Calculated properties

| Formula | Symmetry | Case | Functional | Remark | Defect formation enthalpy ΔHf [eV] |
|---|---|---|---|---|---|
| Mo4C3 | R3m | neutral vacancy on the molybdenum sublattice (site 3 of 4), 28-atom cell, Mo-rich growth conditions | LDA | doubtful: it includes the strain energy of another functional's geometry | 3.09 |